hybrid DFT (HSE06) gives Ca₃Ac₂Si₄ (space group P2₁/c, no. 14) a calculated band gap of 0.39 eV.
DFT (r2SCAN) predicts that the (101) surface of RuMo₂Se₄ (space group P1̄, no. 2) has a γ_surf of 0.40 J/m2.
G₀W₀@r2SCAN gives Li2MgO2 (space group P-3m1) a calculated Eg,dir − Eg (G0W0, no excitonic effects) of 0.00 eV.
hybrid DFT (HSE06) gives Cu₃VTe₄ (space group P4̄3m, no. 215) a calculated band gap of 1.25 eV.
DFT (r2SCAN) gives the (11-1) surface of LaAuO3 (space group P21/c) a γ_surf of 0.71 J/m2.
DFT (r2SCAN) predicts that NiCoS₄ (space group P2₁/c, no. 14) has a modulus of rigidity of 70 GPa and a Young's modulus of 171 GPa.
Boltzmann equation in r2SCAN+U predicts that CaVO₂ (space group R3̄m, no. 166) has a relative contribution of phonon coherences to the lattice thermal conductivity at room temperature (BTE, r2SCAN+U) of 0.38 % and a mean phonon Γ/ω at room temperature (r2SCAN+U BTE) of 0.69 %.
Boltzmann equation in r2SCAN predicts that La₂GeP (space group Cmcm, no. 63) has a relative coherence contribution to the lattice thermal conductivity at room temperature (BTE, r2SCAN) of 2.03 % and a r2SCAN BTE mode-averaged phonon linewidth normalized by frequency at room temperature of 1.88 %.
strained cells' levels (r2SCAN, without spin-orbit coupling) gives Cd₄TeSe₃ (space group P4̄3m, no. 215) a hole deformation potential of 1.9 eV.
DFT (r2SCAN) predicts that the (101̄3) surface of GeSiTe₃ (space group P3̄1m, no. 162) has a γ_surf of 0.11 J/m2.
DFT (r2SCAN) predicts that NaZr₃N₄ (space group R3̄m, no. 166) has a bulk modulus B of 157 GPa.
r2SCAN, with independent particles predicts that NiCu₇ (space group Fm3̄m, no. 225) has an imaginary part of the film's refractive index at 193 nm of 1.72, a real part of the film's complex refractive index at 193 nm of 1.09 and a film thickness required to reach an optical density of 3 at 193 nm of 65 nm.